Computed values

MgCl<sub>2</sub>(10-14) slab, reaction Mg* + 2 Cl* + 2 Htfac(g) → Mg vacancy + Mg(tfac)2(g) + 2 HCl(g) (tfac = trifluoroacetylacetonate) at a top Mg atom (originally bonded to 5 Cl), A = 1.56 nm² per surface cell | rev-vdW-DF2//r2SCAN+rVV10 (remark: r2SCAN+rVV10 missed its lab check on which materials etch) | overall reaction energy per atom removed: 1.90 eV
GaF<sub>3</sub>(01-12) slab with one more GaF<sub>3</sub> unit, reaction Ga* + 3 F* + 2 Ga(NMe2)3(g) → 3 GaF(NMe2)2(g) at the added Ga atom (originally bonded to 6 F), A = 2.01 nm² per surface cell | RPBE//r2SCAN+rVV10 (remark: r2SCAN+rVV10 missed its lab check on which materials etch) | overall reaction energy per atom removed: 0.10 eV
fluorinated β-Ga<sub>2</sub>O<sub>3</sub>(010) with 11.6 F/nm², reaction Ga* + 3 F* + 3 Hdmae(g) → Ga vacancy + Ga(dmae)3(g) + 3 HF(g) (dmae = 2-dimethylaminoethoxide) at a top Ga atom (originally bonded to 3 F and 2 O), A = 1.37 nm² per surface cell | rev-vdW-DF2//r2SCAN+rVV10 (remark: r2SCAN+rVV10 missed its lab check on which materials etch; the surface is metastable, as it has a lower form) | overall reaction energy per atom removed: 3.37 eV
MgF<sub>2</sub> (bulk) [P42/mnm], etch reaction MgF2(s) + H(Me2amd)(g) → MgF(Me2amd)(g) + HF(g) (Me2amd = N,N'-dimethylacetamidinate) | RPBE//r2SCAN+rVV10 (remark: only r2SCAN+rVV10 has a lab check's verdict) | overall reaction energy per atom removed: 3.09 eV
FeF<sub>3</sub> (bulk) [R-3c], etch reaction FeF3(s) + Hhfac(g) → FeF2(hfac)(g) + HF(g) | HSE06-D3(BJ)//r2SCAN+rVV10 (remark: only r2SCAN+rVV10 has a lab check's verdict) | overall reaction energy per atom removed: 1.78 eV
CaF2(111), reaction Ca* + 2 F* + 2 SiBr4(g) → Ca vacancy + CaBr2(g) + 2 SiFBr3(g) at a top Ca atom (originally bonded to 7 F), 1.52 nm² cell | rev-vdW-DF2//r2SCAN+rVV10 (remark: r2SCAN+rVV10 missed its lab check on which materials etch) | overall reaction energy per atom removed: 4.54 eV
F-covered bixbyite Y<sub>2</sub>O<sub>3</sub>(111) with 3.1 F atoms per nm², reaction Y* + 3 F* + 3 HI(g) → Y vacancy + YI3(g) + 3 HF(g) at a top Y atom (originally bonded to 3 O and 3 F), A = 1.94 nm² per surface cell | HSE06-D3(BJ)//r2SCAN+rVV10 (remark: r2SCAN+rVV10 missed its lab check on which materials etch) | overall reaction energy per atom removed: 8.51 eV
bulk LaF3 [P-3c1], etch reaction LaF3(s) + 3 Hacnac(g) → La(acnac)3(g) + 3 HF(g) (acnac = 4-iminopent-2-en-2-olate) | ωB97M-V//r2SCAN+rVV10 (remark: only r2SCAN+rVV10 has a lab check's verdict) | overall reaction energy per atom removed: 4.96 eV
(01-12) surface of α-AlF<sub>3</sub> at its hexacoordinate site, reaction Al* + 3 F* + 2 SiI4(g) → Al vacancy + AlFI2(g) + 2 SiFI3(g) at a top Al atom (originally bonded to 6 F), A = 1.92 nm² per surface cell | r2SCAN+rVV10 (remark: this method missed its lab check on which materials etch) | overall reaction energy per atom removed: 5.26 eV
bare CaO(100), reaction Ca* + 2 CH3OH(g) → Ca vacancy holding 2 H + Ca(OCH3)2(g) at a top Ca atom (originally bonded to 5 O), 1.37 nm² cell | HSE06-D3(BJ)//r2SCAN+rVV10 (remark: r2SCAN+rVV10 missed its lab check on which materials etch) | overall reaction energy per atom removed: 2.22 eV
LiF(100), reaction Li* + F* + 2 N2H4(g) → Li vacancy + LiF(N2H4)2(g) at a top Li atom (originally bonded to 5 F), 1.18 nm² cell | r2SCAN+rVV10 (remark: not checked against measurements) | overall reaction energy per atom removed: 2.18 eV
SnF<sub>4</sub>(001) slab, reaction Sn* + 4 F* + 2 CH3COOH(g) → Sn vacancy + SnF2(CH3COO)2(g) + 2 HF(g) at a top Sn atom (originally bonded to 6 F), A = 1.65 nm² per surface cell | RPBE//r2SCAN+rVV10 (remark: r2SCAN+rVV10 missed its lab check on which materials etch) | overall reaction energy per atom removed: 1.21 eV
fluorinated monoclinic ZrO2(-111), with 18.0 F per nm², reaction Zr* + 4 F* + 2 CH3CN(g) → Zr vacancy + ZrF4(CH3CN)2(g) at a top Zr atom (originally bonded to 6 F; already out on the surface, 6.4 Å from its lattice site), in a rebuilt form of the surface, 1.33 nm² cell | r2SCAN+rVV10 (remark: not checked against measurements; the surface has many rebuilt forms, and lower ones may exist; the surface is metastable, as it has a lower form) | overall reaction energy per atom removed: 1.22 eV
chlorinated monoclinic HfO2(-111), with 9.2 Cl per nm², reaction Hf* + 4 Cl* + NH3(g) → Hf vacancy + HfCl3(NH2)(g) + HCl(g) at a top Hf atom (originally bonded to 4 O and 3 Cl), 1.31 nm² cell | ωB97M-V//r2SCAN+rVV10 (remark: r2SCAN+rVV10 missed its lab check on which materials etch; includes the strain of a crowded layer; may include a rearrangement of the surface) | overall reaction energy per atom removed: 2.64 eV
fivefold-coordinated site on ScF<sub>3</sub>(100), reaction Sc* + 3 F* + 3 HNMe2(g) → Sc vacancy + Sc(NMe2)3(g) + 3 HF(g) at a top Sc atom (originally bonded to 5 F), A = 1.62 nm² per surface cell | r2SCAN+rVV10 (remark: this method missed its lab check on which materials etch; includes a rearrangement of the surface; the vacancy's form may be peculiar to r2SCAN+rVV10) | overall reaction energy per atom removed: 9.51 eV
MnCl<sub>2</sub> (bulk) [R-3m], etch reaction MnCl2(s) + CF3COOH(g) → MnCl(CF3COO)(g) + HCl(g) | rev-vdW-DF2//r2SCAN+rVV10 (remark: only r2SCAN+rVV10 has a lab check's verdict) | overall reaction energy per atom removed: 2.14 eV
ZnF2(110), reaction Zn* + 2 F* + 2 Hacnac(g) → Zn vacancy + Zn(acnac)2(g) + 2 HF(g) (acnac = 4-iminopent-2-en-2-olate) at a top Zn atom (originally bonded to 5 F), 1.65 nm² cell | HSE06-D3(BJ)//r2SCAN+rVV10 (remark: r2SCAN+rVV10 missed its lab check on which materials etch) | overall reaction energy per atom removed: 2.63 eV
bulk FeCl2 [C2/m], etch reaction FeCl2(s) + NH3(g) → FeCl2(NH3)(g) | r2SCAN+rVV10 | overall reaction energy per atom removed: 0.85 eV
InF<sub>3</sub> (bulk) [R-3c], etch reaction InF3(s) + iPrOH(g) → InF2(OiPr)(g) + HF(g) | rev-vdW-DF2//r2SCAN+rVV10 (remark: only r2SCAN+rVV10 has a lab check's verdict) | overall reaction energy per atom removed: 3.05 eV
bulk CuBr [F-43m], etch reaction CuBr(s) + PMe3(g) → CuBr(PMe3)(g) | rev-vdW-DF2//r2SCAN+rVV10 (remark: only r2SCAN+rVV10 has a lab check's verdict) | overall reaction energy per atom removed: -0.13 eV
HfF<sub>4</sub>(-111) slab, reaction Hf* + 4 F* + 2 SiCl4(g) → Hf vacancy + HfF2Cl2(g) + 2 SiFCl3(g) at a top Hf atom (originally bonded to 6 F), A = 1.78 nm² per surface cell | RPBE//r2SCAN+rVV10 (remark: r2SCAN+rVV10 missed its lab check on which materials etch) | overall reaction energy per atom removed: 0.67 eV
NiF<sub>2</sub> (bulk) [P42/mnm], etch reaction NiF2(s) + HI(g) → NiFI(g) + HF(g) | HSE06-D3(BJ)//r2SCAN+rVV10 (remark: only r2SCAN+rVV10 has a lab check's verdict) | overall reaction energy per atom removed: 2.45 eV
SrF<sub>2</sub>(111) slab, reaction Sr* + 2 F* + 2 Ga(NMe2)3(g) → Sr vacancy + Sr(NMe2)2(g) + 2 GaF(NMe2)2(g) at a top Sr atom (originally bonded to 7 F), A = 1.29 nm² per surface cell | HSE06-D3(BJ)//r2SCAN+rVV10 (remark: r2SCAN+rVV10 missed its lab check on which materials etch) | overall reaction energy per atom removed: 8.56 eV
bulk CoF2 [P42/mnm], etch reaction CoF2(s) + 2 Hhfac(g) → Co(hfac)2(g) + 2 HF(g) | HSE06-D3(BJ)//r2SCAN+rVV10 (remark: only r2SCAN+rVV10 has a lab check's verdict; another spin state is close in energy) | overall reaction energy per atom removed: 1.24 eV
PbF<sub>2</sub> (bulk) [Fm-3m], etch reaction PbF2(s) + 2 H(Me2amd)(g) → Pb(Me2amd)2(g) + 2 HF(g) (Me2amd = N,N'-dimethylacetamidinate) | ωB97M-V//r2SCAN+rVV10 (remark: only r2SCAN+rVV10 has a lab check's verdict) | overall reaction energy per atom removed: 3.04 eV
bulk BaF2 [Fm-3m], etch reaction BaF2(s) + 2 C2H6(g) → Ba(C2H5)2(g) + 2 HF(g) | rev-vdW-DF2//r2SCAN+rVV10 (remark: only r2SCAN+rVV10 has a lab check's verdict) | overall reaction energy per atom removed: 9.41 eV
fluorinated rutile SnO2(110), with 9.3 F per nm², reaction Sn* + 4 F* + CH3SH(g) → Sn vacancy + SnF3(SCH3)(g) + HF(g) at a top Sn atom (originally bonded to 5 O and 1 F), 1.29 nm² cell | r2SCAN+rVV10 (remark: this method missed its lab check on which materials etch; sensitive to the slab's thickness) | overall reaction energy per atom removed: 5.61 eV
bare (0001) face of alpha-phase Al<sub>2</sub>O<sub>3</sub>, reaction Al* + 3 CH3SH(g) → Al vacancy holding 3 H + Al(SCH3)3(g) at a top Al atom (originally bonded to 3 O), A = 1.37 nm² per surface cell | ωB97M-V//r2SCAN+rVV10 (remark: r2SCAN+rVV10 missed its lab check on which materials etch) | overall reaction energy per atom removed: 0.43 eV
NiCl<sub>2</sub>(10-14) slab with one more NiCl<sub>2</sub> unit, reaction Ni* + 2 Cl* + HNMe2(g) → NiCl(NMe2)(g) + HCl(g) at the added Ni atom (originally bonded to 4 Cl), A = 1.44 nm² per surface cell | r2SCAN+rVV10 (remark: this method missed its lab check on which materials etch) | overall reaction energy per atom removed: 2.14 eV
LaCl<sub>3</sub>(10-10) slab, reaction La* + 3 Cl* + C2H6(g) → La vacancy + LaCl2(C2H5)(g) + HCl(g) at a top La atom (originally bonded to 8 Cl), A = 1.96 nm² per surface cell | HSE06-D3(BJ)//r2SCAN+rVV10 (remark: r2SCAN+rVV10 missed its lab check on which materials etch) | overall reaction energy per atom removed: 7.67 eV
glassy ZrF<sub>4</sub>, reaction Zr* + 4 F* + 2 HNMe2(g) → Zr vacancy + ZrF2(NMe2)2(g) + 2 HF(g) at a top Zr atom (originally bonded to 6 F), A = 1.39 nm² per surface cell | HSE06-D3(BJ)//r2SCAN+rVV10 (remark: r2SCAN+rVV10 missed its lab check on which materials etch; one site of one small amorphous model) | overall reaction energy per atom removed: 4.92 eV
CuCl<sub>2</sub>(001) slab, reaction Cu* + 2 Cl* + HNMe2(g) → Cu vacancy + CuCl(NMe2)(g) + HCl(g) at a top Cu atom (originally bonded to 4 Cl), A = 1.67 nm² per surface cell | r2SCAN+rVV10 (remark: this method missed its lab check on which materials etch; a lower magnetic state may exist) | overall reaction energy per atom removed: 3.56 eV